DFT results

amorphous InGaZnO4, Zn atom (bonded to 4 O; 3.58 Å from the defect) at an O vacancy with one H 2.1 Å away (charge -1; as H on metal; the missing O was bonded to 1 Ga and 2 Zn; the metals nearest to the vacant site are Zn at 1.4 Å, Ga at 1.6 Å, Zn at 2.8 Å, Zn at 3.4 Å and Zn at 3.6 Å) / LAK on r²SCAN geometries (remark: such values missed their lab check; a learned potential made the glass; metals trap two of the electrons, and in HSE06 such forms are almost never as stable as charge +1) / ⁶⁷Zn NMR quadrupolar coupling parameter C_Q 45.3 MHz
dicobalt hexacarbonyl tert-butylacetylene adsorbed on bare β-Si3N4(0001), non-dissociative adsorption, θ = 0.67 nm⁻² / r²SCAN+rVV10 (remark: not checked against measurements; partly dissociated, with a bond stretched by over 18%; the surface is metastable, as it has a lower form; at best metastable, as a reacted form is lower in r2SCAN+rVV10; a bond of the surface opens) / energy of adsorption, negative when adsorption is favorable -7.49 eV
α-Al2O3 [R-3c], C on Al's site next to F on O's site, charge +3, spin 1/2, about C1 symmetry, nucleus: O with 3 Al at 1.88 to 2.00 Å, with the most spin / HSE06 / PAW-sphere p spin population of the atom 0.623 electrons
Si$_{2}$Zr [Cmcm, orthorhombic], indium diffusion by exchange with a vacancy, substitutional on the Si site, bound to V_Si, lattice parameters c < a < b / r²SCAN / Bader charge on In in the most stable configuration -0.11 e / magnetic moment of the indium atom in the minimum-energy configuration 0 μ_B / defect-induced volume change upon relaxation, lowest-energy state 3.3 Å³ / shortest In–Si interatomic distance in the most stable configuration 2.69 Å / shortest In–Zr interatomic distance in the most stable configuration 2.91 Å
non-crystalline In-Ga oxide of metal composition In:Ga = 1:2, H atom (neighbours Ga at 1.58 Å (which has 3 O), Ga at 2.13 Å (3 O); nearest O at 2.58 and 2.76 Å) at an O vacancy holding one H (charge 0; as H on metal; the missing O was bonded to 1 In and 2 Ga; nearest metals Ga at 1.8 Å, Ga at 1.9 Å, In at 2.5 Å, In at 3.3 Å and Ga at 3.4 Å) / HSE06 on r²SCAN geometries (remark: not checked against measurements; a learned potential made the glass; this form is never the stable one in HSE06) / one-third of the trace of the ¹H hyperfine tensor 54.7 MHz / smallest-magnitude principal value of the ¹H hyperfine tensor 45.1 MHz / ¹H hyperfine interaction along the principal axis of second-strongest coupling 45.7 MHz / ¹H hyperfine interaction along the principal axis of strongest coupling 73.5 MHz
Mo [Im-3m], W-N pair (W on Mo's site and interstitial N), 108-site supercell, 3.55 Å apart, sharing 2 host neighbours, N beside 6 Mo / RPBE on rescaled r²SCAN geometries (remark: not checked against measurements) / binding energy E$_{b}$ (positive values indicate an attractive interaction) -0.011 eV
hydroxylated monoclinic ZrO2(001), with 7.5 bridging OH per nm², after adsorbing 0.9 HF per nm², reaction HF(g) → HF(surface, split or whole), 1.07 nm² cell / r²SCAN+rVV10 (remark: not checked against measurements) / avg. reaction energy, zero to current coverage -1.56 eV
volume diffusion of B in fcc Ir / PBEsol (remark: the same calculation in r2SCAN missed its lab check) / ΔE$_{sub}$ of B relative to the most stable B state there 0.79 eV / energy of the B interstitial relative to the lowest-energy B configuration there 0.00 eV
non-crystalline In-Ga oxide of metal composition In:Ga = 2:1, Ga atom (bonded to 4 O; 3.38 Å from the defect) at interstitial H (charge +1; as a hydroxyl; nearest metals In at 2.4 Å, In at 2.4 Å, In at 3.0 Å, Ga at 3.1 Å and Ga at 3.1 Å) / r²SCAN (remark: not checked against measurements; a learned potential made the glass; without the cell's charged background, about 0.2 eV higher per unit of positive charge; with the core hole its sign may differ) / ΔE$_{B}$(Ga 1s, initial state) with respect to the pristine-film Ga average 0.22 eV / Ga 1s binding energy shift in the initial-state approximation, relative to the same atom without the defect -0.28 eV
cerium-doped Hf$_{0.5}$Zr$_{0.5}$O$_{2}$, monoclinic P21/c polymorph, 12.5% cation-site doping, in-plane lattice fixed to the polar phase's (111) plane at +2% biaxial strain, most stable orientation of this phase, one Hf$_{14}$Zr$_{14}$Ce$_{4}$O$_{64}$ special quasirandom structure / HSE06 on r²SCAN+rVV10 geometries (remark: not checked against measurements) / HOMO energy relative to the polar Pca2_1 film, anion-aligned -0.16 eV / ΔE$_{CBM}$ vs polar Pca21 film (anion alignment) 0.21 eV
wurtzite AlN [P6$_{3}$mc, hexagonal], hafnium-zirconium pair (HfAl–ZrAl), charge -1, spin 1/2, about Cs symmetry, nucleus: Zr with 5 N at 2.11 to 2.67 Å, part of the defect and with the most spin / PBEsol on HSE06 geometries (remark: hardly checked against measurements for such a metal; much of the isotropic part may be the PAW potential's error; the isotropic part is numerically unsure by about 3 MHz; the orbital term is left out, and may be large; the isotropic part lacks core polarization) / ⁹¹Zr isotropic hyperfine coupling constant 8.69 MHz
wurtzite OZn, lithium-lithium pair (LiZn–LiZn), energetically preferred configuration in each charge state / HSEsol (remark: the pair may not be bound; not checked against measurements) / lowest diagonal component of the elastic dipole tensor in its principal axes, for charge state -2 and a Fermi level at the valence band edge (positive if it swells the crystal) -6.2 eV / intermediate principal double-force moment of the defect (elastic dipole, positive = expansive), charge -2, Fermi level at the top of the valence band -6.0 eV / P$_{1}$ in the -2 charge state for E$_{F}$ = E$_{v}$ (elastic dipole principal values ordered P$_{1}$ ≥ P$_{2}$ ≥ P$_{3}$, positive for dilatation of the crystal) -5.4 eV
galena (PbS) [Fm-3m], interstitial Ni / HSE06 (remark: a lower state may be missing; a further charge may be stable; a charge may not be stable; this method missed its lab check) / highest stable charge state 2 e
fluorinated monoclinic HfO2(001), with 7.6 bridging F per nm², Ru atom (bonded to 10 C) of intact adsorbed Ru(EtCp)2, coverage 0.95 per nm² / r²SCAN+rVV10 (remark: one of several forms of this termination; the surface is metastable, as it has a lower form) / shortest Ru-C bond distance 2.16 Å / longest Ru–C bond length 2.20 Å / height above the topmost non-hydrogen atom of the adsorbate-free surface 3.6 Å
the reaction Ni(acac)2* + H* → Ni(acac)* + Hacac* on Ni/Si-terminated NiSi(010) (axes b < a < c), Hacac: acetylacetone (enol), acac: acetylacetonate / RPBE//rev-vdW-DF2 (remark: this method puts whole depositions too far uphill; may include a sideways shift of the top layer, which this method favours) / reaction energy with each species adsorbed separately 0.55 eV
bilayer of GaSe-type Ga2SSe (Se-Ga-Ga-S from the bottom) on PtSe2 in AbC BaaB stacking, bottom-up stacking notation, uppercase anions, strained into a commensurate 1×1 cell / rev-vdW-DF2 (remark: not checked against measurements; sensitive to the choice of valence shells) / energy relative to AbC AccA stacking -2.76 meV per unit cell / spacing of the atomic planes bounding the van der Waals gap 3.086 Å